Q: What does PBEsol ΔSCF on r2SCAN+rVV10 geometries give for a C atom (in C9H23HfN3; bonded to 2 H, N and C; one of 2 alike) of the adsorbed product of the step O-Hf(NEtMe)3* + O → O-Hf(NEtMe)2(NMeCHMe)* + OH (earlier: Hf(NEtMe)4 binds at O-H and loses NEtMe as HNEtMe) on OH-terminated m-HfO2(-111) (terminal OH: 2.3 nm⁻², bridging OH: 2.3 nm⁻²) (areal coverage of 0.76 per square nanometer) (remark: not checked against measurements; the product may have lower forms)?
A: The C 1s XPS peak shift in binding energy, referenced to C with bonds to 2 H, N and C in Hf(NEtMe)4 vapour is -0.48 eV.

Task: estimate the PBEsol ΔSCF on r2SCAN+rVV10 geometries result for a C atom (bonded to 3 H and N; one of 6 alike) of intact adsorbed ZrCp(NMe2)3 on bare Rh(111) (coverage 1.01 per nm²) (remark: not checked against measurements).
Answer: C 1s binding energy plus the adsorbate-free surface's work function, minus the 1s binding energy of C bonded to 3 H and N in gas-phase ZrCp(NMe2)3 -0.21 eV

Q: What does r2SCAN ΔSCF on r2SCAN+rVV10 geometries give for a C atom (bonded to 2 H and 2 C; C-C 1.52 Å) of intact adsorbed BuPO3H2 on F/a-SiO2 at 4.1 F atoms nm⁻² (areal coverage of 0.69 per square nanometer) (remark: not checked against measurements; one small patch, and a learned potential made the glass; the surface is metastable, as it has a lower form)?
A: The core-level C 1s binding-energy shift (relative to C bonded to 2 H and 2 C in gaseous BuPO3H2, 1.52 and 1.52 Å from its heavy neighbours) is 0.32 eV, the initial-state part of the C 1s shift (relative to C bonded to 2 H and 2 C in gaseous BuPO3H2, 1.52 and 1.52 Å from its heavy neighbours) is 0.94 eV and the final-state (screening) part of the C 1s shift (relative to C bonded to 2 H and 2 C in gaseous BuPO3H2, 1.52 and 1.52 Å from its heavy neighbours) is -0.62 eV.

Q: What does r2SCAN ΔSCF on r2SCAN+rVV10 geometries give for a C atom (in C14H18Ru; bonded to H and 2 C, and to Ru of the surface; C-C 1.43 to 1.47 Å, C-surface Ru 2.19 Å) of reacted Ru(EtCp)2 (rearranged) on clean Ru(0001) (areal coverage of 0.99 per square nanometer) (remark: not checked against measurements; other products may be lower)?
A: The core-level C 1s binding-energy shift (relative to C bonded to H, 2 C and Ru in gaseous Ru(EtCp)2, the lower in binding energy of 2 such, after adding the adsorbate-free surface's work function) is -1.02 eV, the initial-state part of the C 1s shift (relative to C bonded to H, 2 C and Ru in gaseous Ru(EtCp)2, the lower in binding energy of 2 such, after adding the adsorbate-free surface's work function) is 1.27 eV and the final-state (screening) part of the C 1s shift (relative to C bonded to H, 2 C and Ru in gaseous Ru(EtCp)2, the lower in binding energy of 2 such, after adding the adsorbate-free surface's work function) is -2.29 eV.

Q: What does PBEsol ΔSCF on r2SCAN+rVV10 geometries give for a C atom (in C4H10AlO; bonded to H, O and 2 C) of the adsorbed product of the step O-H* + AlMe2(OiPr) → O-AlMe(OiPr)* + CH4 on (0001)-oriented hexagonal La2O3 with a hydroxylated surface carrying 10.0 OH sites per nm² (areal coverage of 0.83 per square nanometer) (remark: not checked against measurements; one of several forms of this termination; the surface is metastable, as it has a lower form; the product may have lower forms; a little less sure, as it converged slowly)?
A: The C 1s XPS chemical shift vs. C bonded to H, O and 2 C in gaseous dimethylaluminium isopropoxide is -1.58 eV.

Task: estimate the PBEsol ΔSCF on r2SCAN+rVV10 geometries result for a C atom (bonded to O and 2 C, and to N of the surface) of intact adsorbed hexafluoroacetylacetone (enol) on clean GaN(10-10) surface (areal coverage of 1.01 per square nanometer) (remark: not checked against measurements; at best metastable, as a reacted form is lower).
Answer: ΔE_B(C 1s) vs. C bonded to O and 2 C in Hhfac(g) (heavy-neighbor distances 1.23, 1.43 and 1.54 Å) -1.53 eV

Q: What does r2SCAN ΔSCF on r2SCAN+rVV10 geometries give for a C atom (in C2H5Ga; bonded to 2 H, C and Ga) of reacted GaEt3 (split into C2H5Ga (on Pt) and 2 × C2H5 (on Pt)) on clean Pt(111) (areal coverage of 0.94 per square nanometer) (remark: not checked against measurements; other products may be lower)?
A: The core-level C 1s binding-energy shift (relative to C bonded to 2 H, C and Ga in gaseous GaEt3, after adding the adsorbate-free surface's work function) is -0.01 eV, the initial-state part of the C 1s shift (relative to C bonded to 2 H, C and Ga in gaseous GaEt3, after adding the adsorbate-free surface's work function) is 2.04 eV and the final-state (screening) part of the C 1s shift (relative to C bonded to 2 H, C and Ga in gaseous GaEt3, after adding the adsorbate-free surface's work function) is -2.05 eV.

Task: estimate the HSE06 ΔSCF result for a C atom (bonded to 4 Si at 1.89 to 1.99 Å; 3.0 Å from the defect's centre; 1.9 Å into the 4H-SiC from the interface) at a C vacancy (charge 0; 3.7 Å into the 4H-SiC from the interface) in a stack of SiO2 on 4H-SiC(1-100) (remark: atoms' shifts narrowly missed their lab check; one small model of the interface).
Answer: C 1s binding energy shift with respect to the same atom without the defect 0.21 eV

Task: estimate the PBEsol ΔSCF on r2SCAN geometries result for the Ca_Zr-C_O associate in monoclinic ZrO2 (space group #14) (charge -2, on the O site with 3 Zr at 2.05 to 2.16 Å, atom: C with 1 O at 1.54 Å and 3 Zr at 2.18 to 2.38 Å, part of the defect) (remark: such values missed their lab check; less sure, as charge may have moved towards the hole).
Answer: C 1s core-level binding energy shift relative to interstitial C in charge state +4 -9.07 eV

Task: estimate the HSE06 ΔSCF on r2SCAN+rVV10 geometries result for a C atom (bonded to 3 H and N; one of 6 alike) of intact adsorbed Al(NMe2)3 on hydroxylated alpha-phase Al2O3 (0001) with 15.3 × 10¹⁴ bridging OH groups per cm² (areal coverage of 0.73 per square nanometer) (remark: not checked against measurements).
Answer: C 1s core-level shift vs. C bonded to 3 H and N in gaseous tris(dimethylamido)aluminum -1.82 eV

Task: estimate the r2SCAN ΔSCF on r2SCAN+rVV10 geometries result for a C atom (in C2H5Ga; bonded to 2 H, C and Ga) of the adsorbed product of the step O-H* + O-GaEt2* → (O)2GaEt* + C2H6 (earlier: GaEt3 binds at O-H and loses Et as C2H6) on am-InGaZnO4 with a surface OH concentration of 6.9 per nm² (areal coverage of 0.86 per square nanometer) (remark: not checked against measurements; one small patch, and a learned potential made the glass; the surface is metastable, as it has a lower form; the product may have lower forms).
Answer: ΔE_B(C 1s) vs. C bonded to 2 H, C and Ga in the free GaEt3 molecule -0.75 eV, initial-state contribution to the C 1s core-level shift relative to C bonded to 2 H, C and Ga in gas-phase GaEt3 0.20 eV and final-state (screening) part of the C 1s shift (relative to C bonded to 2 H, C and Ga in gaseous GaEt3) -0.95 eV

Task: estimate the PBEsol ΔSCF on r2SCAN+rVV10 geometries result for a C atom (bonded to N and 3 C; one of 2 alike) of intact adsorbed Mo(NtBu)2(NMe2)2 on clean Mo(110) (areal coverage of 0.65 per square nanometer) (remark: not checked against measurements; at best metastable, as a reacted form is lower).
Answer: core-level C 1s binding-energy shift (relative to C bonded to N and 3 C in gaseous Mo(NtBu)2(NMe2)2, after adding the adsorbate-free surface's work function) -0.26 eV

Task: estimate the r2SCAN ΔSCF on r2SCAN+rVV10 geometries result for a C atom (bonded to 3 H and Si; one of 2 alike) of intact adsorbed SiMe2Cl2 on clean TiN(100) surface (areal coverage of 0.86 per square nanometer) (remark: not checked against measurements; partly dissociated, with a bond stretched by over 18%; at best metastable, as a reacted form is lower).
Answer: core-level C 1s binding-energy shift (relative to C bonded to 3 H and Si in gaseous SiMe2Cl2, after adding the adsorbate-free surface's work function) -2.73 eV, initial-state part of the C 1s shift (relative to C bonded to 3 H and Si in gaseous SiMe2Cl2, after adding the adsorbate-free surface's work function) -0.66 eV and final-state (screening) part of the C 1s shift (relative to C bonded to 3 H and Si in gaseous SiMe2Cl2, after adding the adsorbate-free surface's work function) -2.07 eV

Task: estimate the HSE06 ΔSCF on r2SCAN geometries result for the C_Si-C_Si associate in 4H-SiC (space group #186) (4H polytype, charge +2, on the Si site with 4 C at 1.88 to 1.89 Å, atom: C with 4 C at 1.49 to 1.85 Å, part of the defect) (remark: such values missed their lab check).
Answer: C 1s BE shift referenced to the mean over C sites in the pristine host 4.53 eV

Q: What does r2SCAN ΔSCF on r2SCAN+rVV10 geometries give for a C atom (bonded to 3 F and C; one of 2 alike) of intact adsorbed hexafluoroacetylacetone (enol) on p(2×2)-O/Ir(111) (0.25 ML, fcc hollow) (areal coverage of 0.98 per square nanometer) (remark: not checked against measurements; a bond of the surface opens)?
A: The core-level C 1s binding-energy shift (relative to C bonded to 3 F and C in gaseous Hhfac, a mean over 2 such atoms, after adding the adsorbate-free surface's work function) is -1.76 eV, the initial-state part of the C 1s shift (relative to C bonded to 3 F and C in gaseous Hhfac, a mean over 2 such atoms, after adding the adsorbate-free surface's work function) is 0.10 eV and the final-state (screening) part of the C 1s shift (relative to C bonded to 3 F and C in gaseous Hhfac, a mean over 2 such atoms, after adding the adsorbate-free surface's work function) is -1.86 eV.

Task: estimate the PBEsol ΔSCF on r2SCAN geometries result for the N_C-Ge_C associate in diamond (C) (charge +1, atom: C with 1 N at 1.52 Å and 3 C at 1.52 to 1.56 Å, 1.5 Å from the defect) (remark: such values missed their lab check; one k-point can split like atoms by about 0.3 eV).
Answer: ΔBE(C 1s) vs. defect-free bulk 2.16 eV

Task: estimate the r2SCAN ΔSCF on r2SCAN+rVV10 geometries result for a C atom (in C10H10La; bonded to H, 2 C and La; one of 10 alike) of reacted LaCp3 (split into C10H10La (on Cu) and C5H5 (on Cu)) on bare Cu(111) (coverage 1.14 per nm²) (remark: not checked against measurements; other products may be lower; a charge-transfer final state, so the main line may lie higher).
Answer: core-level C 1s binding-energy shift (relative to C bonded to H, 2 C and La in gaseous LaCp3, after adding the adsorbate-free surface's work function) -0.14 eV and final-state (screening) part of the C 1s shift (relative to C bonded to H, 2 C and La in gaseous LaCp3, after adding the adsorbate-free surface's work function) -1.51 eV

Q: What does PBEsol ΔSCF on r2SCAN+rVV10 geometries give for a C atom (bonded to 3 H and Si; C-Si 1.86 Å) of intact adsorbed SiMe3(NHSiMe3) on beta-Si3N4 (0001) (clean surface) (areal coverage of 0.67 per square nanometer) (remark: not checked against measurements; the surface is metastable, as it has a lower form; at best metastable, as a reacted form is lower)?
A: The core-level C 1s binding-energy shift (relative to C bonded to 3 H and Si in gaseous SiMe3(NHSiMe3)) is -0.06 eV.

Task: estimate the r2SCAN ΔSCF on r2SCAN+rVV10 geometries result for a C atom (in C4H10O2Sb; bonded to 3 H and C; one of 2 alike) of the adsorbed product of the step Si-H* + Sb(OEt)3 → Si-Sb(OEt)2* + EtOH on Si(100)-(2×1) with the dangling bond of every dimer atom saturated by one H (areal coverage of 0.85 per square nanometer) (remark: not checked against measurements; the product may have lower forms; less sure, as electrons probably drifted into a level that the hole pulls down).
Answer: core-level C 1s binding-energy shift (relative to C bonded to 3 H and C in gaseous Sb(OEt)3) -1.01 eV and final-state (screening) part of the C 1s shift (relative to C bonded to 3 H and C in gaseous Sb(OEt)3) -1.20 eV

Task: estimate the r2SCAN ΔSCF on r2SCAN+rVV10 geometries result for a C atom (in C3NiO3; bonded to O and Ni) of the adsorbed product of the step Ni(CO)4 → Ni(CO)3* + CO* on bare W(110) (coverage 0.88 per nm²) (remark: not checked against measurements; the product may have lower forms).
Answer: C 1s BE shift (adsorbate-free surface WF added, ref. C bound to O and Ni in Ni(CO)4 gas) -3.13 eV, initial-state part of the C 1s shift (relative to C bonded to O and Ni in gaseous Ni(CO)4, after adding the adsorbate-free surface's work function) -0.20 eV and final-state (screening) part of the C 1s shift (relative to C bonded to O and Ni in gaseous Ni(CO)4, after adding the adsorbate-free surface's work function) -2.93 eV

Q: What does PBEsol ΔSCF on r2SCAN+rVV10 geometries give for a C atom (bonded to H, 2 C and Mg; one of 3 alike) of intact adsorbed MgCp2 on clean Co(0001) (areal coverage of 1.19 per square nanometer) (remark: not checked against measurements; partly dissociated, with a bond stretched by over 18%; at best metastable, as a reacted form is lower)?
A: The core-level C 1s binding-energy shift (relative to C bonded to H, 2 C and Mg in gaseous MgCp2, after adding the adsorbate-free surface's work function) is -0.60 eV.

Task: estimate the PBEsol ΔSCF on r2SCAN+rVV10 geometries result for a C atom (in C6H16N2Ti; bonded to 2 H, N and C; one of 2 alike) of the adsorbed product of the step O-H* + O-Ti(NEtMe)3* → (O)2Ti(NEtMe)2* + HNEtMe (earlier: Ti(NEtMe)4 binds at O-H and loses NEtMe as HNEtMe) on hydroxylated anatase TiO2(001) surface (4.7 terminal OH/nm²) (areal coverage of 0.78 per square nanometer) (remark: not checked against measurements; the real surface's full reconstruction is left out; the product may have lower forms).
Answer: core-level C 1s binding-energy shift (relative to C bonded to 2 H, N and C in gaseous Ti(NEtMe)4) 0.21 eV

Task: estimate the PBEsol ΔSCF on r2SCAN+rVV10 geometries result for a C atom (in C2H5; bonded to 3 H and C, and to Ta of the surface) of reacted EtSH (split into C2H5 (on Ta), S (on Ta) and H (on Ta)) on bare θ-TaN(0001), ending in Ta (areal coverage of 1.12 per square nanometer) (remark: not checked against measurements; the surface is metastable, as it has a lower form; other products may be lower).
Answer: core-level C 1s binding-energy shift (relative to C bonded to 3 H and C in gaseous EtSH, after adding the adsorbate-free surface's work function) -0.96 eV

Q: What does PBEsol ΔSCF on r2SCAN+rVV10 geometries give for a C atom (bonded to 3 H and N; one of 6 alike) of intact adsorbed SiH(NMe2)3 on clean CoSi2(111) surface with Si–Co–Si trilayer termination (areal coverage of 0.91 per square nanometer) (remark: not checked against measurements; at best metastable, as a reacted form is lower; the hole is probably overscreened in this small cell)?
A: The C 1s CLS (ref.: C bonded to 3 H and N in SiH(NMe2)3 gas, WF of adsorbate-free surface added) is 0.14 eV.